| formula | theory | electronic DOS in a window of about ±0.2 eV centered on the Fermi energy [states/eV per atom] | polycrystalline shear modulus in the Voigt-Reuss-Hill approximation [GPa] | E_Hill [GPa] | elastic stiffness coefficient c11 [GPa] | elastic stiffness coefficient c12 [GPa] | elastic stiffness coefficient c44 [GPa] |
|---|---|---|---|---|---|---|---|
| rock-salt ScN | PBE | 0.023 | 152.7 | 363.2 | 373.2 | 105.8 | 166.8 |